Relaxed structures from a DFT study of interstitial O near the interface of SiO2 on Si3N4

They can include metastable forms and reference structures, such as a clean host or a free molecule. Learned potentials proposed many of the starting structures, and made any amorphous part.

A periodic cell (H11N81O76Si97, charge -1, net moment 1 μB), relaxed in HSE06:
265
Lattice="11.3 0 0 0 11.3 0 0.0291 0.0511 25.4063" pbc="T T T"
O 6.274 10.226 0.225
O 9.037 5.914 0.333
N 1.73 6.517 0.301
Si 6.825 8.7 0.266
Si 3.188 9.754 0.358
O 10.427 10.645 0.374
N 10.673 7.918 0.453
O 5.039 5.947 0.698
Si 9.555 2.26 0.764
N 4.17 8.382 0.826
N 1.638 9.291 0.897
O 11.007 2.961 1
Si 6.169 4.803 0.977
Si 1.109 2.072 1.077
Si 3.483 3.877 1.218
N 3.731 11.149 1.168
N 8.213 3.117 1.313
N 5.126 3.488 1.444
Si 10.007 6.621 1.42
Si 5.464 10.969 1.385
O 2.572 2.563 1.561
N 6.144 1.102 1.795
N 6.62 8.004 1.839
N 9.181 0.909 1.924
Si 1.508 6.135 1.925
Si 10.568 11.171 1.938
N 11.197 5.509 1.991
N 0.652 0.908 2.232
Si 7.656 1.656 2.162
N 2.692 4.993 2.233
N 7.107 5.319 2.364
Si 5.014 8.42 2.391
Si 1.26 9.185 2.594
Si 8.017 3.943 2.826
Si 5.34 2.364 2.872
Si 7.385 6.931 2.937
N 9.148 7.094 2.911
N 10.943 9.789 2.876
N 5.162 10.041 2.861
H 10.225 9.08 2.977
Si 3.716 11.008 2.97
N 1.455 7.528 3.064
Si 11.067 4.555 3.428
H 3.674 6.797 3.427
N 7.002 2.669 3.471
O 4.357 3.701 3.559
N 2.337 10.143 3.552
N 1.018 3.4 3.676
N 9.538 3.821 3.705
N 4.405 7.445 3.679
N 4.223 1.213 3.753
Si 2.665 4.168 3.781
Si 0.725 1.699 3.856
H 9.703 1.693 3.994
N 10.477 1.287 4.49
Si 9.685 6.645 4.528
N 11.204 5.93 4.636
N 6.816 7.308 4.587
N 2.531 5.624 4.674
Si 1.398 6.834 4.685
N 1.881 1.064 4.99
N 8.457 5.483 5.099
Si 1.848 10.648 5.133
Si 3.44 1.773 5.227
H 7.389 2.477 5.197
Si 5.226 7.119 5.151
N 3.152 3.406 5.373
Si 9.066 3.944 5.425
N 0.283 10.328 5.71
Si 10.278 0.268 5.788
N 9.268 7.707 5.85
Si 7.79 6.77 5.908
N 8.058 2.668 5.959
Si 3.233 4.967 6.04
N 4.831 5.594 6.041
N 1.859 7.624 6.199
H 10.917 4.875 6.335
N 3.051 10.075 6.266
N 8.909 10.635 6.276
H 5.548 10.551 6.502
N 10.203 4.222 6.635
N 5.049 8.192 6.555
N 4.173 1.418 6.761
Si 3.344 8.452 6.787
Si 9.283 9.028 6.88
Si 4.27 11.03 7.017
N 10.714 0.803 7.336
N 2.202 5.177 7.422
Si 5.775 5.211 7.429
N 6.999 6.486 7.387
Si 0.325 10.587 7.405
Si 7.457 2.443 7.54
N 6.047 3.485 7.662
N 7.683 9.104 7.731
Si 7.964 10.841 7.745
Si 1.783 6.792 7.764
Si 6.32 8.069 7.833
N 6.788 0.82 7.932
N 10.727 9.239 7.981
Si 4.656 2.492 8.093
N 1.612 0.153 8.161
Si 10.248 3.747 8.236
N 0.577 3.107 8.303
N 3.137 7.671 8.341
Si 0.523 1.446 8.42
N 8.915 2.676 8.505
Si 1.934 4.033 8.65
N 4.199 10.771 8.752
N 3.258 3.073 8.892
N 4.89 5.504 8.85
N 0.559 6.938 8.985
Si 5.647 0.327 9.245
N 8.866 11.114 9.187
Si 0.206 8.583 9.334
Si 4.281 6.981 9.43
N 5.616 8.096 9.458
Si 2.578 10.927 9.451
Si 9.396 1.414 9.569
N 10.212 4.817 9.583
H 5.257 4.952 9.614
N 5.069 1.81 9.721
N 1.662 9.52 9.894
N 11.07 1.217 9.977
H 9.323 4.876 10.055
N 1.679 4.791 10.19
Si 0.224 5.707 10.216
N 6.462 10.607 10.304
Si 3.547 2.269 10.418
N 2.388 0.969 10.679
Si 8.046 11.139 10.672
Si 5.859 9.097 10.829
N 10.879 8.662 10.93
N 8.431 1.535 10.972
N 3.844 6.465 11.031
H 8.784 7.006 11.068
Si 0.64 0.829 11.371
Si 2.908 4.997 11.355
Si 1.152 9.187 11.488
N 3.66 3.456 11.715
Si 9.959 7.508 11.794
N 11.152 6.223 11.86
O 7.031 8.709 11.929
N 4.461 9.143 11.905
N 8.696 10.724 12.234
Si 3.751 7.611 12.31
N 0.933 10.655 12.293
N 2.028 7.993 12.416
Si 9.075 1.138 12.481
N 10.775 1.567 12.597
O 2.227 5.401 12.792
O 5.609 4.721 12.943
Si 1.143 6.595 12.945
Si 7.422 9.913 12.993
N 6.077 11.041 13.024
Si 4.525 3.519 13.246
N 9.601 8.141 13.345
Si 4.601 10.22 13.296
H 10.156 8.97 13.522
O 3.259 11.109 13.509
O 5.406 2.225 13.581
O 8.036 1.612 13.665
N 4.651 7.033 13.75
Si 1.7 10.737 13.802
Si 6.503 1.125 13.94
Si 6.003 5.946 13.923
O 7.45 6.736 13.916
Si 0.115 1.874 14.126
O 1.19 3.07 14.175
O 0.831 6.877 14.526
Si 8.397 7.936 14.538
O 0.929 0.565 14.629
O 3.601 3.722 14.61
N 7.55 9.431 14.648
O 1.522 9.422 14.691
N 4.833 9.533 14.883
O 10.265 2.181 15.196
Si 4.513 7.907 15.233
O 6.188 5.153 15.337
Si 2.237 3.296 15.403
O 6.379 0.521 15.455
Si 1.533 8.016 15.464
Si 6.263 10.185 15.617
O 3.05 7.612 15.829
O 9.091 7.782 15.987
O 2.403 1.897 16.258
O 5.636 7.403 16.319
O 1.522 4.393 16.414
Si 6.327 5.976 16.717
Si 10.244 2.021 16.795
O 10.493 5.821 16.842
O 0.836 8.248 16.894
O 8.742 1.613 17.142
O 6.116 9.972 17.23
O 0.072 0.983 17.281
O 7.817 6.106 17.345
Si 9.289 6.809 17.259
Si 1.679 0.919 17.386
Si 0.225 4.698 17.382
O 10.602 3.394 17.527
O 1.957 10.599 17.492
O 5.459 5.154 17.759
Si 1.222 9.269 18.109
O 4.667 2.833 18.411
Si 7.964 1.818 18.531
O 7.26 3.275 18.605
Si 5.821 10.8 18.598
O 6.834 0.721 18.653
O 2.253 1.594 18.744
O 9.647 7.531 18.679
O 11.093 9.702 18.741
O 4.374 0.203 18.761
Si 5.792 3.945 18.761
O 0.65 5.131 18.86
Si 3.815 1.674 19.156
O 2.115 8.441 19.201
Si 9.969 8.871 19.564
O 9.047 1.509 19.678
O 8.553 9.613 19.765
O 6.028 9.878 19.915
O 5.746 4.674 20.191
O 3.848 6.619 20.251
Si 0.761 5.009 20.467
Si 2.51 7.521 20.5
O 3.91 2.128 20.7
O 1.868 3.859 20.709
Si 7.36 9.891 20.843
O 1.313 6.483 20.904
Si 4.85 5.657 21.113
O 10.581 8.793 21.075
Si 8.959 1.034 21.223
O 10.655 4.58 21.201
O 7.645 0.082 21.464
Si 3.133 3.278 21.533
O 10.215 0.102 21.607
O 2.849 8.514 21.741
O 8.946 2.468 21.976
O 4.006 4.571 21.974
O 5.814 6.571 22
O 7.249 8.774 21.998
Si 10.82 10.008 22.162
Si 10.041 3.605 22.389
O 1.099 10.321 22.369
O 2.634 2.511 22.833
O 11.275 2.727 22.913
Si 6.809 7.478 22.893
Si 2.158 9.264 22.992
O 8.119 6.604 23.276
O 10.114 9.539 23.529
O 9.349 4.419 23.595
Si 1.36 3.004 23.671
O 1.389 4.689 23.687
O 1.214 8.217 23.792
O 3.629 6.628 23.981
O 3.181 9.87 24.101
Si 8.37 5.435 24.385
N 6.078 7.884 24.381
Si 2.484 5.574 24.532
H 9.483 1.834 24.789
O 1.374 1.954 24.896
O 6.967 4.812 24.917
O 3.297 4.293 25.08
Si 4.683 7.214 25.112
Si 9.915 9.323 25.121
O 8.391 8.943 25.329
Si 1.023 8.041 25.387

A periodic cell (H11N81O75Si97), relaxed in r2SCAN:
264
Lattice="11.3 0 0 0 11.3 0 0.0291 0.0511 25.4063" pbc="T T T"
N 1.652 6.369 0.274
Si 6.71 8.817 0.294
O 10.519 10.597 0.259
O 9.001 5.797 0.37
N 10.524 7.832 0.353
O 5.901 10.24 0.419
Si 3.06 9.544 0.456
Si 9.638 2.293 0.628
O 5.078 5.902 0.678
O 11.118 2.938 0.812
N 4.052 8.182 0.862
N 1.474 9.082 0.882
Si 1.167 2.005 0.972
Si 6.208 4.791 0.991
N 8.366 3.159 1.323
Si 3.534 3.844 1.272
Si 9.963 6.564 1.411
O 2.504 2.64 1.576
N 5.172 3.511 1.607
N 9.369 0.939 1.795
N 6.587 8.007 1.83
Si 5.49 11.027 1.794
Si 10.645 11.127 1.82
N 6.506 0.998 1.878
Si 1.503 6.055 1.923
N 11.17 5.449 2.002
N 0.742 0.841 2.138
Si 7.954 1.688 2.22
N 2.787 4.978 2.326
N 4.016 0.801 2.353
N 7.132 5.339 2.368
Si 4.945 8.242 2.373
Si 1.044 9.014 2.564
Si 3.359 10.565 2.569
Si 5.688 2.305 2.725
Si 8.11 4.011 2.813
N 10.785 9.735 2.808
Si 7.376 6.964 2.934
N 9.137 7.105 2.896
H 9.983 9.112 2.852
N 4.924 9.846 2.921
N 1.387 7.422 3.058
H 3.718 6.551 3.447
N 7.182 2.721 3.477
Si 11.02 4.588 3.481
N 2.114 9.953 3.515
N 4.508 1.504 3.63
N 0.926 3.387 3.705
N 4.386 7.274 3.673
Si 0.785 1.646 3.758
N 9.542 3.842 3.776
Si 2.425 4.215 3.837
H 9.868 1.978 4.144
N 10.539 1.271 4.42
Si 9.651 6.692 4.53
N 6.811 7.378 4.577
N 2.405 5.625 4.743
N 11.149 5.955 4.669
Si 1.333 6.868 4.727
N 2.078 1.042 4.756
N 3.409 3.498 5.046
Si 3.583 1.841 5.078
N 8.411 5.53 5.091
Si 1.879 10.641 5.071
H 7.45 2.466 5.227
Si 5.23 7.142 5.159
Si 9.038 4.018 5.485
N 0.318 10.413 5.679
Si 10.293 0.314 5.764
N 9.264 7.753 5.841
Si 7.776 6.83 5.912
N 8.108 2.678 5.989
Si 3.288 4.957 5.989
N 4.859 5.621 6.04
N 1.837 7.67 6.207
N 3.071 10.104 6.21
N 8.926 10.675 6.26
H 10.811 5.055 6.431
H 5.556 10.634 6.41
N 5.05 8.234 6.54
N 4.186 1.498 6.674
N 10.139 4.35 6.711
Si 3.345 8.488 6.784
Si 9.295 9.07 6.878
Si 4.28 11.093 6.947
N 10.729 0.856 7.309
N 2.264 5.158 7.393
Si 5.795 5.243 7.444
N 7.002 6.534 7.393
Si 0.347 10.636 7.38
Si 7.479 2.469 7.567
N 6.069 3.517 7.649
Si 1.81 6.779 7.75
N 7.692 9.148 7.727
Si 7.987 10.883 7.74
Si 6.324 8.118 7.841
N 6.802 0.85 7.914
N 10.756 9.275 7.949
N 1.631 0.2 8.14
Si 4.674 2.522 8.077
N 0.576 3.152 8.285
Si 10.242 3.795 8.284
N 3.156 7.673 8.324
Si 0.529 1.487 8.411
N 8.926 2.705 8.535
Si 1.954 4.048 8.646
N 4.215 10.818 8.682
N 3.264 3.066 8.873
N 4.906 5.523 8.861
N 0.57 6.936 8.956
Si 5.664 0.347 9.226
N 8.882 11.151 9.186
Si 0.23 8.596 9.306
Si 4.294 7.001 9.439
Si 2.598 10.952 9.428
N 5.614 8.134 9.455
Si 9.409 1.446 9.6
N 10.218 4.841 9.64
H 5.275 4.97 9.628
N 5.099 1.836 9.702
N 1.69 9.537 9.87
N 11.093 1.25 9.976
N 1.71 4.815 10.182
H 9.383 4.793 10.206
Si 0.248 5.728 10.231
N 6.471 10.63 10.292
Si 3.576 2.283 10.415
N 2.422 0.979 10.67
Si 8.056 11.16 10.676
Si 5.865 9.126 10.837
N 10.901 8.679 10.9
N 8.44 1.56 10.994
N 3.861 6.493 11.037
H 8.799 7.035 11.067
Si 0.66 0.85 11.378
Si 2.933 5.016 11.362
Si 1.175 9.205 11.472
N 3.691 3.474 11.706
Si 9.978 7.535 11.786
N 11.174 6.247 11.865
O 7.035 8.726 11.93
N 4.463 9.182 11.905
N 8.713 10.732 12.23
Si 3.767 7.642 12.318
N 0.954 10.668 12.288
N 2.039 8.01 12.411
Si 9.095 1.146 12.498
N 10.792 1.586 12.601
O 2.243 5.41 12.795
O 5.637 4.751 12.922
Si 1.162 6.61 12.956
Si 7.436 9.928 12.998
N 6.095 11.066 13.028
Si 4.562 3.543 13.242
N 9.633 8.166 13.339
Si 4.61 10.258 13.307
H 10.195 8.992 13.524
O 3.266 11.148 13.525
O 5.448 2.252 13.579
O 8.073 1.61 13.698
N 4.671 7.059 13.749
Si 1.708 10.749 13.813
Si 6.027 5.97 13.915
O 7.48 6.755 13.913
Si 6.527 1.142 13.959
Si 0.138 1.895 14.13
O 1.256 3.055 14.139
O 0.854 6.882 14.538
Si 8.431 7.955 14.536
O 0.904 0.556 14.641
O 3.643 3.75 14.608
N 7.573 9.447 14.649
O 1.551 9.426 14.697
N 4.847 9.558 14.891
O 10.312 2.263 15.208
Si 4.534 7.927 15.24
O 6.198 5.166 15.327
Si 2.28 3.291 15.389
O 6.392 0.535 15.473
Si 1.555 8.021 15.479
Si 6.289 10.194 15.626
O 3.076 7.619 15.847
O 9.14 7.803 15.98
O 2.447 1.878 16.228
O 5.672 7.426 16.313
O 1.545 4.371 16.407
Si 6.358 5.992 16.707
Si 10.273 2.046 16.804
O 10.53 5.811 16.811
O 0.848 8.243 16.908
O 8.765 1.626 17.128
Si 9.331 6.806 17.235
O 6.169 9.96 17.236
O 0.097 0.99 17.265
O 7.858 6.104 17.316
Si 1.706 0.918 17.366
Si 0.256 4.697 17.381
O 1.979 10.595 17.49
O 10.631 3.398 17.584
O 5.495 5.191 17.771
Si 1.235 9.274 18.116
O 4.703 2.849 18.342
Si 7.99 1.825 18.522
O 7.292 3.287 18.612
Si 5.847 10.801 18.588
O 4.397 0.205 18.704
O 6.858 0.727 18.661
O 2.283 1.612 18.719
Si 5.819 3.958 18.748
O 9.687 7.516 18.665
O 11.102 9.72 18.738
O 0.684 5.171 18.853
Si 3.857 1.686 19.093
O 2.118 8.443 19.225
Si 9.988 8.86 19.546
O 9.079 1.498 19.665
O 8.565 9.591 19.767
O 6.031 9.879 19.914
O 5.75 4.664 20.197
O 3.868 6.624 20.278
Si 0.8 5.001 20.455
Si 2.522 7.521 20.52
O 3.994 2.142 20.637
O 1.912 3.844 20.666
Si 7.366 9.882 20.836
O 1.341 6.465 20.94
Si 4.861 5.644 21.13
O 10.61 8.758 21.055
Si 8.972 1.016 21.206
O 10.709 4.537 21.208
O 7.654 0.072 21.458
Si 3.179 3.254 21.48
O 10.223 0.075 21.602
O 2.853 8.516 21.77
O 8.959 2.448 21.971
O 4.019 4.548 21.993
O 7.25 8.768 22.005
O 5.818 6.543 22.053
Si 10.79 9.966 22.156
Si 10.071 3.566 22.381
O 1.055 10.282 22.463
O 2.667 2.413 22.735
O 11.275 2.649 22.939
Si 6.798 7.496 22.917
Si 2.116 9.199 23.032
O 8.099 6.621 23.358
O 10.001 9.454 23.472
Si 1.411 2.873 23.608
O 9.369 4.41 23.574
O 1.464 4.553 23.669
O 1.163 8.08 23.739
O 3.623 6.558 23.971
O 3.103 9.775 24.203
Si 8.362 5.383 24.382
N 6.034 7.951 24.393
Si 2.508 5.472 24.52
H 9.441 1.882 24.667
O 1.532 1.801 24.826
O 6.968 4.718 24.917
O 3.388 4.26 25.133
Si 4.679 7.154 25.085
Si 9.832 9.316 25.072
Si 0.892 7.873 25.313
O 8.267 9.237 25.399
